ordered In$_{2}$S$_{0.5}$Se$_{0.5}$Te$_{2}$ in Cm by r2SCAN+D3(BJ) → ρ$_{calc}$ 6.126 g/cc, nearest-neighbor distance averaged over all atoms 2.748 Å, unit cell dimension a 19.78 Å, unit-cell parameter b 4.093 Å, c-axis length 7.277 Å, lattice angle β of the conventional cell 96.09 degrees
C2 Si1 Ti1 in P6$_{3}$mc, on the lattice of HfSiC2 by GGA-PBEsol (remark: without LO-TO splitting) → ω$_{max}$(Γ) 683 cm-1